PBEsol+DMFT predicts that Fe₂Zn₂OTe₃ [P222₁, orthorhombic] has a largest paramagnetic-state d-shell local moment at long times of 2.425 μ_B and a largest instantaneous d-shell moment m_inst of 2.644 μ_B.
PBEsol+DMFT gives V₄AgAuS₈ [Cm, monoclinic] a largest paramagnetic-state d-shell local moment at long times of 0.471 μ_B, a largest instantaneous d-shell moment m_inst of 1.848 μ_B and a quasiparticle mass enhancement of 1.538.
PBEsol+DMFT gives Mn₈Al₇As [Cmmm, orthorhombic] (middle pair) a largest paramagnetic-state d-shell local moment at long times of 2.456 μ_B and a largest instantaneous d-shell moment m_inst of 2.912 μ_B.
PBEsol+DMFT gives MnV₂Co₄Ga [I4mm, tetragonal] a largest paramagnetic-state d-shell local moment at long times of 3.321 μ_B and a largest instantaneous d-shell moment m_inst of 3.530 μ_B.